DFT results

gaseous HfCl2(NMe2)2, name: dichlorobis(dimethylamido)hafnium
functional: binary-encounter-Bethe (BEB) theory on Hartree-Fock orbitals with an ωB97M-V threshold
remark: not checked against measurements; Hartree-Fock's electronic state may differ from DFT's
σ_ion (total, electron impact, 10 eV): 0.253 Å²
σ_ion (total, electron impact, 12 eV): 0.825 Å²
σ_ion (total, electron impact, 15 eV): 3.05 Å²
σ_ion (total, electron impact, 20 eV): 8.50 Å²
σ_ion (total, electron impact, 30 eV): 16.5 Å²
σ_ion (total, electron impact, 50 eV): 23.2 Å²

gaseous SnCp(OH), name: (cyclopentadienyl)(hydroxo)tin
functional: binary-encounter-Bethe (BEB) theory on Hartree-Fock orbitals with an ωB97M-V threshold
remark: not checked against measurements
σ_ion (total, electron impact, 10 eV): 0.720 Å²
σ_ion (total, electron impact, 12 eV): 1.92 Å²
σ_ion (total, electron impact, 15 eV): 3.69 Å²
σ_ion (total, electron impact, 20 eV): 7.15 Å²
σ_ion (total, electron impact, 30 eV): 12.1 Å²
σ_ion (total, electron impact, 50 eV): 16.1 Å²

gaseous In(CF3), name: (trifluoromethyl)indium
functional: binary-encounter-Bethe (BEB) theory on Hartree-Fock orbitals with an ωB97M-V threshold
remark: not checked against measurements
σ_ion (total, electron impact, 10 eV): 0.228 Å²
σ_ion (total, electron impact, 12 eV): 0.596 Å²
σ_ion (total, electron impact, 15 eV): 1.16 Å²
σ_ion (total, electron impact, 20 eV): 2.20 Å²
σ_ion (total, electron impact, 30 eV): 4.38 Å²
σ_ion (total, electron impact, 50 eV): 6.92 Å²

gaseous PMe2(NHMe), name: dimethyl(methylamino)phosphine
functional: binary-encounter-Bethe (BEB) theory on Hartree-Fock orbitals with an ωB97M-V threshold
remark: not checked against measurements
σ_ion (total, electron impact, 10 eV): 0.361 Å²
σ_ion (total, electron impact, 12 eV): 1.05 Å²
σ_ion (total, electron impact, 15 eV): 2.25 Å²
σ_ion (total, electron impact, 20 eV): 5.39 Å²
σ_ion (total, electron impact, 30 eV): 10.1 Å²
σ_ion (total, electron impact, 50 eV): 13.8 Å²

gaseous TaCl4(NHtBu), name: (tert-butylamido)tetrachlorotantalum
functional: binary-encounter-Bethe (BEB) theory on Hartree-Fock orbitals with an ωB97M-V threshold
remark: not checked against measurements; Hartree-Fock's electronic state may differ from DFT's
σ_ion (total, electron impact, 10 eV): 0.0110 Å²
σ_ion (total, electron impact, 12 eV): 0.300 Å²
σ_ion (total, electron impact, 15 eV): 2.41 Å²
σ_ion (total, electron impact, 20 eV): 8.83 Å²
σ_ion (total, electron impact, 30 eV): 18.0 Å²
σ_ion (total, electron impact, 50 eV): 25.8 Å²

gaseous HfHF2, name: difluorohydridohafnium
functional: binary-encounter-Bethe (BEB) theory on Hartree-Fock orbitals with an ωB97M-V threshold
remark: not checked against measurements; Hartree-Fock's electronic state may differ from DFT's
σ_ion (total, electron impact, 10 eV): 0.240 Å²
σ_ion (total, electron impact, 12 eV): 0.484 Å²
σ_ion (total, electron impact, 15 eV): 1.11 Å²
σ_ion (total, electron impact, 20 eV): 2.20 Å²
σ_ion (total, electron impact, 30 eV): 4.06 Å²
σ_ion (total, electron impact, 50 eV): 5.61 Å²

gaseous SiHMe, name: hydrido(methyl)silicon
functional: binary-encounter-Bethe (BEB) theory on Hartree-Fock orbitals with an ωB97M-V threshold
remark: not checked against measurements
σ_ion (total, electron impact, 10 eV): 0.374 Å²
σ_ion (total, electron impact, 12 eV): 0.928 Å²
σ_ion (total, electron impact, 15 eV): 1.90 Å²
σ_ion (total, electron impact, 20 eV): 3.66 Å²
σ_ion (total, electron impact, 30 eV): 5.88 Å²
σ_ion (total, electron impact, 50 eV): 7.26 Å²

gaseous BMe2(NHMe), name: dimethyl(methylamino)borane
functional: binary-encounter-Bethe (BEB) theory on Hartree-Fock orbitals with an ωB97M-V threshold
remark: not checked against measurements
σ_ion (total, electron impact, 10 eV): 0.0573 Å²
σ_ion (total, electron impact, 12 eV): 0.350 Å²
σ_ion (total, electron impact, 15 eV): 1.28 Å²
σ_ion (total, electron impact, 20 eV): 4.13 Å²
σ_ion (total, electron impact, 30 eV): 8.42 Å²
σ_ion (total, electron impact, 50 eV): 12.0 Å²

gaseous HNsBu2, name: di-sec-butylamine
functional: binary-encounter-Bethe (BEB) theory on Hartree-Fock orbitals with an ωB97M-V threshold
remark: not checked against measurements
σ_ion (total, electron impact, 10 eV): 0.287 Å²
σ_ion (total, electron impact, 12 eV): 0.612 Å²
σ_ion (total, electron impact, 15 eV): 2.30 Å²
σ_ion (total, electron impact, 20 eV): 7.33 Å²
σ_ion (total, electron impact, 30 eV): 15.1 Å²
σ_ion (total, electron impact, 50 eV): 21.9 Å²

gaseous TaCl4(NC4H8), name: tetrachloro(pyrrolidino)tantalum
functional: binary-encounter-Bethe (BEB) theory on Hartree-Fock orbitals with an ωB97M-V threshold
remark: not checked against measurements; Hartree-Fock's electronic state may differ from DFT's
σ_ion (total, electron impact, 10 eV): 0.0678 Å²
σ_ion (total, electron impact, 12 eV): 0.392 Å²
σ_ion (total, electron impact, 15 eV): 2.66 Å²
σ_ion (total, electron impact, 20 eV): 8.84 Å²
σ_ion (total, electron impact, 30 eV): 17.7 Å²
σ_ion (total, electron impact, 50 eV): 25.1 Å²

gaseous PHF, name: fluorohydridophosphorus
functional: binary-encounter-Bethe (BEB) theory on Hartree-Fock orbitals with an ωB97M-V threshold
remark: not checked against measurements
σ_ion (total, electron impact, 10 eV): 0.0599 Å²
σ_ion (total, electron impact, 12 eV): 0.275 Å²
σ_ion (total, electron impact, 15 eV): 0.825 Å²
σ_ion (total, electron impact, 20 eV): 1.65 Å²
σ_ion (total, electron impact, 30 eV): 3.05 Å²
σ_ion (total, electron impact, 50 eV): 4.22 Å²

gaseous MoI4, name: molybdenum tetraiodide
functional: binary-encounter-Bethe (BEB) theory on Hartree-Fock orbitals with an ωB97M-V threshold
remark: not checked against measurements; its ionization threshold is unsure; Hartree-Fock's electronic state may differ from DFT's
σ_ion (total, electron impact, 10 eV): 0.462 Å²
σ_ion (total, electron impact, 12 eV): 2.25 Å²
σ_ion (total, electron impact, 15 eV): 6.94 Å²
σ_ion (total, electron impact, 20 eV): 13.4 Å²
σ_ion (total, electron impact, 30 eV): 20.3 Å²
σ_ion (total, electron impact, 50 eV): 24.2 Å²